First-principles data

- Mg$_5$S$_3$Se$_2$ in Immm, No. 71: PET-MAD-S 1.6 (machine-learned potential) ΔH$_f$ -1.6 eV/atom
- SrAu2SiS4 in I222: r²SCAN ΔH$_f$ -0.9 eV/atom
- MoZr$_5$N$_5$ in C2/m, No. 12: MS-B86bl (remark: doubtful: it includes the strain energy of another functional's geometry) ΔH$_f$ -1.2 eV/atom
- BaNb4O6 in P4/mmm: r2SCAN+rVV10 (remark: doubtful: it includes the strain energy of another functional's geometry) ΔH$_f$ -2.8 eV/atom
- Lu2Zn3Si in Fmmm: PET-OMAD-S (machine-learned potential) ΔH$_f$ -0.5 eV/atom
- Pd$_2$HfGe$_2$ in I4/mmm, No. 139: MS2 (remark: doubtful: it includes the strain energy of another functional's geometry) ΔH$_f$ -0.5 eV/atom
- Ru2CoAl in P4/mmm: PET-OMat-S (machine-learned potential) ΔH$_f$ -0.2 eV/atom
- Rb3SbO4 in Imm2: PBEsol ΔH$_f$ -1.6 eV/atom
- Cd2AlO4 in I4/mmm: r²SCAN ΔH$_f$ -1.7 eV/atom
- Ir8Li3ZnGe4 in I4/mmm: optB88-vdW (remark: doubtful: it includes the strain energy of another functional's geometry) ΔH$_f$ -0.2 eV/atom
- HfMn$_3$Mg$_8$ in P3m1, No. 156: MACE-MPA-0 (machine-learned potential) ΔH$_f$ 0.4 eV/atom
- Pd$_3$Ge in Pmmn, No. 59: vdW-DF (remark: doubtful: it includes the strain energy of another functional's geometry) ΔH$_f$ -0.2 eV/atom
- CsRbBr$_2$I$_4$ in R$\bar{3}$m, No. 166: HSE06 ΔH$_f$ -0.9 eV/atom
- Ag3PO4 in P-43m: r²SCAN ΔH$_f$ -1.2 eV/atom [expt.: Ag3PO4 (cubic, P-43n): formation enthalpy = -990 kJ/mol, or -1.28 eV/atom (298 K)]
- Ti$_3$TaTl$_2$C$_2$ in P3m1, No. 156: HSE06 ΔH$_f$ -0.7 eV/atom
- TaNb2MoS8 in P-6m2: HSE06+D3(BJ) (remark: doubtful: it includes the strain energy of another functional's geometry) ΔH$_f$ -1.2 eV/atom
- CeIrSn$_3$ in I4mm, No. 107: SevenNet-0 (machine-learned potential) (remark: doubtful: it relaxed to a cell whose proportions differ from the given one's by over 8%) ΔH$_f$ -0.5 eV/atom
- ZrAgIn in P$\bar{6}$2m, No. 189: PBEsol ΔH$_f$ -0.2 eV/atom
- HfZrTi2Ni2Ru2 in P-4m2: r2SCAN-L (remark: doubtful: it includes the strain energy of another functional's geometry) ΔH$_f$ -0.5 eV/atom
- Cr$_4$Co$_8$Sn$_3$Si in R$\bar{3}$m, No. 166: r²SCAN ΔH$_f$ 0.0 eV/atom
- Ag2HfSeO6 in Fm-3m: PBEsol (remark: doubtful: two programs disagree under PBEsol) ΔH$_f$ -1.2 eV/atom
- RuIrNi$_3$Al$_5$ in Cm, No. 8: r²SCAN ΔH$_f$ -0.6 eV/atom
- LiMgLa$_2$Ru$_2$Si$_4$ in C222, No. 21: r2SCAN+rVV10 (remark: doubtful: it includes the strain energy of another functional's geometry) ΔH$_f$ -0.6 eV/atom
- Hf$_5$Ga$_2$B$_3$ in R$\bar{3}$m, No. 166: PBEsol ΔH$_f$ -0.5 eV/atom
- Co$_4$Sb$_4$SeS$_3$ in R3, No. 146: PBEsol ΔH$_f$ -0.4 eV/atom
- wurtzite mercury(II) sulfide in P6$_3$mc, No. 186: PET-MAD-S 1.6 (machine-learned potential) (remark: doubtful: it includes the strain energy of another functional's geometry) ΔH$_f$ -0.2 eV/atom [expt.: HgS (α (cinnabar), P3121): formation enthalpy = -58.2 kJ/mol (298 K)]
- Ti$_2$RhCu$_3$Al$_2$ in P3m1, No. 156: PET-OMat-S (machine-learned potential) ΔH$_f$ -0.4 eV/atom
- HfNb$_6$C$_2$N$_5$ in Imm2, No. 44: r2SCAN+D3(BJ) ΔH$_f$ -1.2 eV/atom
- SrIn2CdCl6 in R3: PET-OMAD-S (machine-learned potential) ΔH$_f$ -1.4 eV/atom
- In4AlPAs4 in Cm: LDA (remark: doubtful: it includes the strain energy of another functional's geometry) ΔH$_f$ -0.3 eV/atom
- Ru$_3$Ga$_2$B$_2$ in Cmmm, No. 65: r²SCAN ΔH$_f$ -0.2 eV/atom
- NbFe$_2$Al in P4/mmm, No. 123: RPA@PBEsol (remark: doubtful: it includes the strain energy of another functional's geometry) ΔH$_f$ -0.2 eV/atom